Calculated properties

When Si-Si bond cleavage in Si(SiH$_{3}$)(OH)$_{2}$-SiH$_{3}$ (a cluster model of silicon) by HF in aqueous solution (6 further explicit waters, etchant at 1 mol/L, associative path) is calculated with r2SCAN-D4/SMD//B3LYP-D4 (remark: this method missed its lab check; no saddle was found, so a constrained structure stands in for it), the free energy of the Si–Si cleavage transition state TS2 at 25 °C relative to the reactants at infinite separation is 62.9 kJ/mol.

When the HO$_{2}$⁻-mediated scission of Ti-N in Ti(OH)$_{3}$-NHTi(OH)$_{3}$ (oxidised-surface cluster model of Ti nitride) in water, without breaking the O-O bond of HO$_{2}$⁻ (3 further explicit waters, etchant at 1 mol/L, a path on which the metal first binds the new group) is calculated with PBE0-D3(BJ)/SMD//B3LYP-D4 (remark: this method missed its lab check; in ωB97M-V/SMD it lies below a neighboring minimum, so is no barrier from that side; includes the metal's uptake of water; the metal may hold too few waters; forms with a further bridge, which can be much lower, were left out), the ΔG‡(TS2, H transfer) measured from the separated reactants at 25 °C is -56.2 kJ/mol.

When aqueous-phase Si–Br bond cleavage by H2O in a Si(SiH$_{3}$)$_{3}$–Br cluster representing silicon after halogen etching (1 further explicit water, in pure water, associative path) is calculated with PBE0-D3(BJ)/SMD//B3LYP-D4 (remark: this method missed its lab check; no saddle was found, so a constrained structure stands in for it), the ΔG‡ of the second TS (Si–Br scission with H transfer, 25 °C) measured from the separated reactants is 70.7 kJ/mol.

When the aqueous cleavage of the Sn-N bond of SnF3-NHSn(OH)3 (a cluster model of the oxidised surface of a nitride of Sn) by HF (3 further explicit waters, etchant at 1 mol/L, a path on which the metal first binds the new group) is calculated with ωB97M-V/SMD//B3LYP-D4 (remark: this method missed its lab check; no saddle was found, so a constrained structure stands in for it; includes the metal's uptake of water; the metal may hold too few waters; forms with a further bridge, which can be much lower, were left out), the Gibbs free energy change ΔG on going from the separated reactants to the second TS (Sn–N scission) at 25 °C is -98.4 kJ/mol.

When the aqueous cleavage of the Si-Si bond of SiH$_{3}$-SiH$_{3}$ (a cluster model of silicon) by F⁻ (4 further explicit waters, etchant at 1 mol/L, associative path) is calculated with ωB97M-V/SMD//B3LYP-D4 (remark: this method missed its lab check; no saddle was found, so a constrained structure stands in for it), the free energy of the Si–Si cleavage transition state TS2 at 25 °C relative to the reactants at infinite separation is 78.3 kJ/mol and the ΔG(isolated reactants → TS3) at 25 °C with the Si-O bond forming in TS3 is 82.0 kJ/mol.

When the B-O bond of BF$_{2}$-OSi(OH)$_{3}$ (model cluster of borosilicate glass) cleaved in water by HF with added HCl (3 further explicit waters, etchant at 1 mol/L, its parts already together, associative path) is calculated with ωB97M-V/C-PCM//B3LYP-D4 (remark: this method missed its lab check; in ωB97M-V/SMD it lies below a neighboring minimum, so is no barrier from that side), the ΔG‡(TS2, H transfer) measured from the separated reactants at 25 °C is -22.8 kJ/mol.

When the aqueous cleavage of the Si-H bond of Si(SiH3)F2-H (a cluster model of silicon) by OH⁻ with N(CH3)4⁺ (3 further explicit waters, etchant at 1 mol/L, its parts already together, associative path) is calculated with PBE0-D3(BJ)/SMD//B3LYP-D4 (remark: this method missed its lab check; no saddle was found, so a constrained structure stands in for it; in ωB97M-V/SMD it lies below a neighboring minimum, so is no barrier from that side), the Gibbs free energy change ΔG on going from the separated reactants to the second TS (Si–H scission) at 25 °C is -0.5 kJ/mol.

We ran ωB97M-V/C-PCM//B3LYP-D4 on OH⁻-mediated In–P bond scission in the InP model cluster In(OH)$_{2}$(H$_{2}$O)-PH$_{2}$ in water (no further explicit waters, etchant at 1 mol/L, hydrolysis) (remark: this method missed its lab check; in ωB97M-V/SMD it lies below a neighboring minimum, so is no barrier from that side; includes the metal's uptake of water; the metal may hold too few waters; with so few waters the separated reactants lie too high, so the etchant seems too reactive) and found that its ΔG‡(TS2, H transfer) measured from the separated reactants at 25 °C is -16.7 kJ/mol.

When H$_{3}$PO$_{4}$-promoted hydrolysis by water of the Si-O bond of a SiH(CH$_{3}$)$_{2}$-OSiH$_{3}$ model cluster (silylated oxide or low-k film), aqueous (3 further explicit waters, etchant at 1 mol/L, associative path) is calculated with ωB97M-V/C-PCM//B3LYP-D4 (remark: this method missed its lab check; in ωB97M-V/SMD it lies below a neighboring minimum, so is no barrier from that side), the ΔG‡ of the second TS (Si–O scission with H transfer, 25 °C) measured from the separated reactants is 103.0 kJ/mol.

We ran LC-ωPBE-D3(BJ)/SMD//B3LYP-D4 on the aqueous Si(OH)$_{3}$-OSiH$_{3}$ + H$_{3}$PO$_{4}$ reaction (Si–O cleavage, SiO$_{2}$ cluster model) (no further explicit waters, etchant at 1 mol/L, associative path) (remark: this method missed its lab check; in ωB97M-V/SMD it lies below a neighboring minimum, so is no barrier from that side) and found that its Gibbs free energy change ΔG on going from the separated reactants to the second TS (Si–O scission) at 25 °C is 58.8 kJ/mol.

When Si–N bond cleavage in the silicon oxynitride cluster model Si(OSiH$_{3}$)$_{2}$(NH$_{2}$)-NHSiH$_{3}$ by H$_{2}$F$_{3}$⁻ in aqueous solution (3 further explicit waters, etchant at 1 mol/L, associative path) is calculated with LC-ωPBE-D3(BJ)/SMD//B3LYP-D4 (remark: this method missed its lab check; in ωB97M-V/SMD it lies below a neighboring minimum, so is no barrier from that side), the ΔG‡(TS2, H transfer) measured from the separated reactants at 25 °C is -15.9 kJ/mol.

When the aqueous cleavage of the Si-Ge bond of SiH-Ge at a corner of a ten-atom cage cut from silicon and capped with H, as on a (111) face, with Si elsewhere (a cluster model of SiGe) by water (3 further explicit waters, in pure water, associative path) is calculated with PBE0-D3(BJ)/SMD//B3LYP-D4 (remark: this method missed its lab check; no saddle was found, so a constrained structure stands in for it), the Gibbs free energy change ΔG on going from the separated reactants to the second TS (Si–Ge scission) at 25 °C is 124.9 kJ/mol.

We ran DLPNO-CCSD(T)/CBS//B3LYP-D4 plus ωB97M-V/SMD solvation on Si–O scission (cluster: Si(CH$_{3}$)F$_{2}$-OSiH$_{3}$, model for: low-k OSG, etchant: aq. HF$_{2}$⁻) (3 further explicit waters, etchant at 1 mol/L, associative path) (remark: this method missed its lab check; the vibrations don't confirm a saddle) and found that its ΔG‡(TS2, H transfer) measured from the separated reactants at 25 °C is 42.7 kJ/mol and its relative Gibbs energy of TS3 (Si-O scission, 25 °C, separated reactants = 0) is 53.5 kJ/mol.

We ran ωB97M-V/C-PCM//B3LYP-D4 on the splitting of TaO(OH)$_{2}$-OTaO(OH)$_{2}$ (model cluster for Ta$_{2}$O$_{5}$) at its Ta–O bond by the HF$_{2}$⁻ anion together with the NH$_{4}$⁺ cation in aqueous medium (3 further explicit waters, etchant at 1 mol/L, its parts already together, a path on which the metal first binds the new group) (remark: this method missed its lab check; the vibrations don't confirm a saddle; includes the metal's uptake of water; the metal may hold too few waters; forms with a further bridge, which can be much lower, were left out) and found that its Gibbs energy at 25 °C of the second transition state, where the tantalum–fluorine bond forms, referenced to infinitely separated reactants is -152.3 kJ/mol.

We ran PBE0-D3(BJ)/SMD//B3LYP-D4 on Sn–O bond cleavage in Sn(CH$_{3}$)$_{2}$(OH)-OSn(OH)$_{2}$CH$_{3}$ (tin-oxo photoresist cluster model) by H$_{3}$PO$_{4}$ in aqueous solution (3 further explicit waters, etchant at 1 mol/L, a path on which the metal first binds the new group) (remark: this method missed its lab check; no saddle was found, so a constrained structure stands in for it; includes the metal's uptake of water; the metal may hold too few waters; forms with a further bridge, which can be much lower, were left out) and found that its Gibbs free energy change ΔG on going from the separated reactants to the second TS (Sn–O scission) at 25 °C is -24.5 kJ/mol.

We ran ωB97M-V/C-PCM//B3LYP-D4 on H$_{3}$PO$_{4}$-mediated Ge–O bond cleavage in Ge(GeH$_{3}$)(OH)$_{2}$–OGeH$_{3}$ in water, a cluster model of germanium's native oxide (3 further explicit waters, etchant at 1 mol/L, associative path) (remark: this method missed its lab check; no saddle was found, so a constrained structure stands in for it) and found that its Gibbs free energy change ΔG on going from the separated reactants to the second TS (Ge–O scission) at 25 °C is 23.7 kJ/mol.

When the aqueous cleavage of the Si-N bond of SiF3-NHSiH3 (a cluster model of silicon nitride) by F⁻ (2 further explicit waters, etchant at 1 mol/L, associative path) is calculated with DLPNO-CCSD(T)/CBS//B3LYP-D4 plus ωB97M-V/SMD solvation (remark: this method missed its lab check; in ωB97M-V/SMD it lies below a neighboring minimum, so is no barrier from that side), the Gibbs energy at 25 °C of the second transition state, where the silicon–oxygen bond forms, referenced to infinitely separated reactants is -5.6 kJ/mol.

When H2O, assisted by NH$_{3}$, cleaving the Si-Si bond of SiHF-Si in water on an edge of a ten-atom silicon cluster capped with H modelling a (100) surface (3 further explicit waters, etchant at 1 mol/L, associative path) is calculated with LC-ωPBE-D3(BJ)/SMD//B3LYP-D4 (remark: this method missed its lab check; no saddle was found, so a constrained structure stands in for it), the free energy of the Si–Si cleavage transition state TS2 at 25 °C relative to the reactants at infinite separation is 46.8 kJ/mol.

When the oxidation of edge-site Si(OH)-H at its Si-H bond on a Si₁₀ cage cluster capped with H (a model of the silicon (100) surface) by H$_{2}$O$_{2}$ in the presence of HCl in water (3 further explicit waters, etchant at 1 mol/L, its parts already together, multistep oxidation) is calculated with ωB97M-V/SMD//B3LYP-D4 (remark: this method missed its lab check; in ωB97M-V/SMD it lies below a neighboring minimum, so is no barrier from that side), the ΔG‡(TS2, H transfer) measured from the separated reactants at 25 °C is 39.7 kJ/mol.

We ran ωB97M-V/C-PCM//B3LYP-D4 on the splitting of the Sn–N bond of SnF$_{3}$-NHSn(OH)$_{3}$ (a molecular model of the oxidised surface of tin nitride) on reaction with HCl in water (3 further explicit waters, etchant at 1 mol/L, its parts already together, a path on which the metal first binds the new group) (remark: this method missed its lab check; no saddle was found, so a constrained structure stands in for it; includes the metal's uptake of water; the metal may hold too few waters; forms with a further bridge, which can be much lower, were left out) and found that its Gibbs free energy change ΔG on going from the separated reactants to the second TS (Sn–N scission) at 25 °C is -126.3 kJ/mol.

When the cleavage of the Si-Br bond in SiH$_{3}$-Br by aqueous F⁻ (3 further explicit waters, etchant at 1 mol/L, associative path) is calculated with PBE0-D3(BJ)/SMD//B3LYP-D4 (remark: this method missed its lab check; no saddle was found, so a constrained structure stands in for it), the Gibbs free energy change ΔG on going from the separated reactants to the second TS (Si–Br scission) at 25 °C is -30.0 kJ/mol.

We ran PBE0-D3(BJ)/SMD//B3LYP-D4 on the aqueous cleavage of the Si-H bond of Si(SiH3)2(OH)-H (a cluster model of silicon) by water (helped by H3PO4) (3 further explicit waters, etchant at 1 mol/L, associative path) (remark: this method missed its lab check; in ωB97M-V/SMD it lies below a neighboring minimum, so is no barrier from that side) and found that its ΔG‡(TS2, H transfer) measured from the separated reactants at 25 °C is 97.9 kJ/mol.

We ran ωB97M-V/C-PCM//B3LYP-D4 on hydrolytic cleavage of the germanium–oxygen bond of the GeO$_{2}$ model compound Ge(OGeH$_{3}$)(OH)$_{2}$-OGeH$_{3}$ by H$_{3}$O⁺ in aqueous acid (3 further explicit waters, etchant at 1 mol/L, associative path) (remark: this method missed its lab check; in ωB97M-V/SMD it lies below a neighboring minimum, so is no barrier from that side; probably too high, as the hydronium must stay beside the bond) and found that its ΔG‡(TS2, H transfer) measured from the separated reactants at 25 °C is 44.2 kJ/mol.

When the aqueous cleavage of the B-O bond of B(OH)F-OSi(OH)3 (a cluster model of borosilicate glass) by H2F3⁻ (3 further explicit waters, etchant at 1 mol/L, associative path) is calculated with r2SCAN-D4/SMD//B3LYP-D4 (remark: this method missed its lab check; no saddle was found, so a constrained structure stands in for it), the Gibbs free energy ΔG at 25 °C of the second transition state, involving cleavage of the B–O bond and 2 hydrogen transfers, referenced to infinitely separated reactants is 6.2 kJ/mol.

When the aqueous cleavage of the Sn-O bond of Sn(OH)$_{3}$-OZn(OH)(H$_{2}$O)$_{2}$ (a cluster model of an oxide of In, Ga, Zn or Sn, such as IGZO or ITO) by H$_{3}$PO$_{4}$ (3 further explicit waters, etchant at 1 mol/L, a path on which the metal first binds the new group) is calculated with ωB97M-V/C-PCM//B3LYP-D4 (remark: this method missed its lab check; in ωB97M-V/SMD it lies below a neighboring minimum, so is no barrier from that side; includes the metal's uptake of water; the metal may hold too few waters; forms with a further bridge, which can be much lower, were left out), the ΔG‡(TS2, H transfer) measured from the separated reactants at 25 °C is -144.8 kJ/mol.

We ran LC-ωPBE-D3(BJ)/SMD//B3LYP-D4 on NH$_{2}$O⁻ attack in aqueous solution that breaks the Si–Si bond of Si(OH)-Si at a (111)-type corner of a ten-atom silicon cage passivated with hydrogen (3 further explicit waters, etchant at 1 mol/L, associative path) (remark: this method missed its lab check; no saddle was found, so a constrained structure stands in for it) and found that its free energy of the Si–Si cleavage transition state TS2 at 25 °C relative to the reactants at infinite separation is 35.8 kJ/mol.

We ran ωB97M-V/SMD//B3LYP-D4 on the ZrF$_{3}$-NHZr(OH)$_{3}$ + HF$_{2}$⁻ reaction in water (Zr–N cleavage, cluster model of an oxidized Zr nitride surface) (3 further explicit waters, etchant at 1 mol/L, a path on which the metal first binds the new group) (remark: this method missed its lab check; includes the metal's uptake of water; the metal may hold too few waters; forms with a further bridge, which can be much lower, were left out) and found that its Gibbs energy at 25 °C of the second transition state, where the zirconium–fluorine bond forms, referenced to infinitely separated reactants is -186.5 kJ/mol and its relative Gibbs energy of TS3 (Zr-N scission, 25 °C, separated reactants = 0) is -186.2 kJ/mol.

When Ge-H oxidation of Ge(GeH$_{3}$)$_{2}$F-H (Ge cluster model) by CH3COOOH(aq) (3 further explicit waters, etchant at 1 mol/L, multistep oxidation) is calculated with r2SCAN-D4/SMD//B3LYP-D4 (remark: this method missed its lab check), the Gibbs energy of the second transition state relative to the separated reactants (Ge-O forms, H-O forms, Ge-H breaks and O-O breaks, 25 °C) is 61.1 kJ/mol.

We ran ωB97M-V/SMD//B3LYP-D4 on the aqueous cleavage of the Si-N bond of Si(OSiH3)3-NHSiH3 (a cluster model of silicon oxynitride) by water (helped by NH3) (3 further explicit waters, etchant at 1 mol/L, associative path) (remark: this method missed its lab check; in ωB97M-V/SMD it lies below a neighboring minimum, so is no barrier from that side) and found that its ΔG‡(TS2, H transfer) measured from the separated reactants at 25 °C is 48.9 kJ/mol.

We ran PBE0-D3(BJ)/SMD//B3LYP-D4 on the cleavage of the Si–Si bond in the Si cluster model SiH$_{2}$(SiH$_{3}$)-SiH$_{3}$ by aqueous HF$_{2}$⁻ (no further explicit waters, etchant at 1 mol/L, associative path) (remark: this method missed its lab check; in ωB97M-V/SMD it lies below a neighboring minimum, so is no barrier from that side; with so few waters the separated reactants lie too high, so the etchant seems too reactive) and found that its free energy of the Si–Si cleavage transition state TS2 at 25 °C relative to the reactants at infinite separation is 79.4 kJ/mol and its ΔG‡ for H transfer via TS3 measured from the separated reactants at 25 °C is 83.4 kJ/mol.

We ran ωB97M-V/C-PCM//B3LYP-D4 on the aqueous oxidation of the Ge-Si bond of Ge(OH)3-SiH3 (a cluster model of SiGe) by H2O2 with HF (3 further explicit waters, etchant at 1 mol/L, its parts already together, multistep oxidation) (remark: this method missed its lab check; no saddle was found, so a constrained structure stands in for it) and found that its Gibbs free energy change ΔG on going from the separated reactants to the second TS (Ge–Si scission) at 25 °C is 29.1 kJ/mol.

When the aqueous cleavage of the Si-Si bond of SiF-Si at a corner of a ten-atom cage cut from silicon and capped with H, as on a (111) face (a cluster model of silicon) by acid hydrolysis with H3O⁺ (3 further explicit waters, etchant at 1 mol/L, associative path) is calculated with PBE0-D3(BJ)/SMD//B3LYP-D4 (remark: this method missed its lab check; no saddle was found, so a constrained structure stands in for it; probably too high, as the hydronium must stay beside the bond), the ΔG(TS2) vs. separated reactants (Si-Si breaks, H transfer, 25 °C) is 165.9 kJ/mol.